MgCdWGeO6 (R3) was studied in PET-OMat-S (machine-learned potential), where its incompressibility equals 103 GPa.

Within EAM (force field), FeCo₇ (Cmm2) is found to have an incompressibility of 181 GPa.

CoCu₃Al₅ (P2/m) was studied in SevenNet-0 (machine-learned potential), where its incompressibility equals 86 GPa.

Within LDA, AlBN₂ (P3m1) is found to have an incompressibility of 266 GPa.